DFT results

We ran transition-state theory on rev-vdW-DF2//r²SCAN+rVV10 on the reaction O-Nb(OEt)4* + H2O → O-Nb(OH)(OEt)3* + EtOH (co-reactant's ligand exchange; following O-H* + Nb(OEt)5 → O-Nb(OEt)4* + EtOH; the grafted Nb is bonded to one O and one OH of the surface) on hydroxylated α-cristobalite SiO2(101) (single silanols, 4.9 OH/nm²) (simulation cell of area 1.63 nm²) (remark: r2SCAN+rVV10 missed its lab check on barriers; the products lie above the transition state) and found that its log10 k for the surface reaction of the adsorbed reactant (k in s⁻¹, 100 °C) is 9.8, its log10 k for the surface reaction of the adsorbed reactant (k in s⁻¹, 200 °C) is 10.4, its log10 k for the surface reaction of the adsorbed reactant (k in s⁻¹, 300 °C) is 10.7 and its log10 k for the surface reaction of the adsorbed reactant (k in s⁻¹, 400 °C) is 11.0.

We ran transition-state theory on r²SCAN+rVV10 on the reaction H* + H* → H2(g) (recombinative desorption) at facing atoms of two dimer rows (Ge-H and Ge-H) on hydrogen-covered germanium (001) 2×1 surface (surface supercell of 2.56 nm²) (remark: this method missed its lab check on barriers) and found that its log10 of the rate constant in s⁻¹ at 300 °C is -4.2, its log10 of the rate constant in s⁻¹ at 400 °C is -1.6 and its log10 of the rate constant in s⁻¹ at 500 °C is 0.4.

We ran transition-state theory on r²SCAN+rVV10 on the etch step (*Si)SiI3 → *SiI + SiI2(g) (SiI2 leaving; once the site has reacted with 2 HI) on (2×1) Si(100) with one hydrogen atom chemisorbed on each atom of the surface dimers (in-plane cell area of 1.18 nm²) (remark: this method missed its lab check on barriers; the products lie above the transition state) and found that its log10(k/s⁻¹) for barrier crossing at 25 °C is -8.4, its log10(k/s⁻¹) for barrier crossing at 250 °C is 0.9 and its log10(k/s⁻¹) for barrier crossing at 600 °C is 5.8.

We ran transition-state theory on RPBE//r²SCAN+rVV10 on the etch step (*N)2(*NH)SiH + HF(g) + NH3(g) → (*N)2SiHF···*NH2 + NH3(g) (HF adding across the Si-N back bond (to *NH), with NH3 as the proton's relay) on β-Si3N4(0001) with 6.0 Si-H and 6.0 NH per nm² (1.50 nm² cell) (remark: r2SCAN+rVV10 missed its lab check on barriers) and found that its log₁₀ of the surface reaction rate constant k (s⁻¹) from the adsorbed state at 25 °C is -14.8, its log₁₀ of the surface reaction rate constant k (s⁻¹) from the adsorbed state at 250 °C is -3.7 and its log₁₀ of the surface reaction rate constant k (s⁻¹) from the adsorbed state at 600 °C is 2.2.